{"formula": "K2PuO4", "sg": "I4/mmm", "xc": "r²SCAN", "V/N [Å3/atom]": 17.3}
{"formula": "BaTe2O6", "sg": "Cmcm", "xc": "r²SCAN", "calculated direct gap Eg^dir [eV]": 2.94}
{"formula": "Sr2Ta5O9", "sg": "P4/mmm", "xc": "r²SCAN", "B0 [GPa]": 213}
{"formula": "NaGaTe2", "sg": "I4/mcm", "xc": "an optimally tuned hybrid with spin-orbit coupling", "calculated band gap Eg [eV]": 1.02}
{"formula": "InGa2N3", "sg": "Cmc21", "xc": "r2SCAN+rVV10", "ρ [g cm⁻³]": 6.55, "formation energy ΔEcp relative to the most competing phases [meV per atom]": 10, "atomisation energy per atom [eV atom⁻¹]": 4.37}
{"formula": "Nb4VGe3", "sg": "I4/mcm", "xc": "r²SCAN", "shear modulus [GPa]": 107, "Young's modulus [GPa]": 270}
{"formula": "ThTaC2", "sg": "Pnma", "case": "(103) surface", "xc": "r²SCAN", "γ_surf [J/m²]": 2.07}
{"formula": "Fe17Ni12", "sg": "I-43m", "xc": "r²SCAN", "net magnetization [μ_B/atom]": 1.99}
{"formula": "V5Te4", "sg": "C2/m", "xc": "r2SCAN+rVV10", "degree of elongation of the equilibrium particle shape": 2.89, "flatness of the Wulff polyhedron": 1.15, "relative area of the most exposed facet family in the Wulff construction [%]": 38, "weighted surface energy of the Wulff shape [J/m²]": 0.601, "formation energy of a 5 nm nanoparticle [eV atom⁻¹]": -0.402, "equilibrium crystal shape (ECS) sphericity Ψ": 0.76}
{"formula": "ordered Zr0.0625Ti0.9375S2", "sg": "R-3m", "xc": "r2SCANh", "heat of formation [eV atom⁻¹]": -1.54}
{"formula": "Sc3AlO6", "sg": "R-3", "case": "ion: Cu, by: interstitial, directions: 1", "xc": "a search for hops corrected in HSE06 (with a learned potential, which alone relaxed some or all structures)", "HSE06-calculated migration energy Em of Cu_i along the easiest route [eV]": 1.373}
{"formula": "La6WO12", "sg": "R-3", "case": "no spin", "xc": "r²SCAN", "V/N [Å3/atom]": 16.0}